Simulation summary

D1a WNi4, Mo_W, 25% Mo
functional: DFT-HSE06
electronic DOS in a window of about ±0.4 eV centered on the Fermi energy: 0.548 states/eV per atom

La-Pt-Pd compound La2PtPd5 in No. 55, La_Pd× (site 1 of 3), 32-atom cell
functional: DFT-PBEsol
electronic DOS in a window of about ±0.4 eV centered on the Fermi energy: 0.267 states/eV per atom